We ran PET-MAD-S 1.6 (machine-learned potential) on Al<sub>2</sub>Ti<sub>5</sub>C<sub>3</sub> MAX phase (under uniaxial strain of -0.5% in the [0001] direction) and found that its mean atomic volume is 13.2 Å³ per atom. When MgZn4O5 (I-4m2) (at 7.5 GPa) is calculated with PBEsol, the mean atomic volume is 11.3 Å³ per atom. We ran EAM (force field) on Ti2TaNi2Al11 (P4mm) and found that its mean atomic volume is 16.0 Å³ per atom. We ran PBE on the platinum silicide PtSi<sub>4</sub> (No. 125) (under uniaxial strain of -4.5% in the [100] direction) and found that its mean atomic volume is 15.2 Å³ per atom. We ran PBE on a sheet of manganese iron bromide MnFeBr<sub>4</sub> (in-plane uniaxial ε = +4%, ⊥ shortest lattice translation, other dimensions kept constant) and found that its calculated band gap is 0.00 eV. When the lithium lutetium bismuth sulfide Li<sub>2</sub>LuBiS<sub>4</sub> (No. 12) is calculated with PBEsol, the mean atomic volume is 19.8 Å³ per atom. When the molybdenum vanadium selenide MoVSe<sub>4</sub> (No. 187) is calculated with rev-vdW-DF2, the enthalpy of formation is -0.70 eV atom⁻¹. We ran r²SCAN on the lutetium scandium nickel oxide LuScNi<sub>4</sub>O<sub>8</sub> (No. 12) (remark: doubtful: it includes the strain energy of another functional's geometry) and found that its enthalpy of formation is -1.93 eV atom⁻¹. We ran PBEsol on CdZnSi<sub>2</sub>O<sub>6</sub> (No. 146) (under an applied pressure of 10 GPa) and found that its mean atomic volume is 9.3 Å³ per atom. When BaSrTi2O6 (Amm2) is calculated with PBEsol, the electron effective mass m* is 0.62 m0. We ran GW (G0W0@PBE) on cubic perovskite AlYO<sub>3</sub> and found that its calculated min. direct gap is 5.248 eV. When AlAuSbCl (No. 160) (under an applied pressure of 1.5 GPa) is calculated with PBE, the mean atomic volume is 24.2 Å³ per atom. When the strontium hafnium manganese oxide Sr<sub>3</sub>HfMn<sub>2</sub>O<sub>9</sub> (No. 99) (biaxially strained by -0.75% in the (001) plane) is calculated with HSE06, the calculated band gap is 0.00 eV. When TaW<sub>7</sub> intermetallic (No. 12) is calculated with PBEsol, the shortest W nearest-neighbour distance is 2.717 angstrom and the maximum first-shell W–neighbour separation r<sub>max</sub> is 2.761 angstrom. When TiHfLaKO<sub>6</sub> (No. 216) is calculated with r²SCAN (remark: doubtful), the electron effective mass m* is 0.67 m0. We ran PET-OMAD-S (machine-learned potential) on BeSe (F-43m) (on the lattice of BeS) and found that its longitudinal sound velocity v<sub>l</sub> (polycrystalline) is 6.703 km/s, its aggregate shear-wave velocity V<sub>S</sub> is 3.438 km/s and its θ<sub>D</sub> from the mean sound velocity is 473.8 K.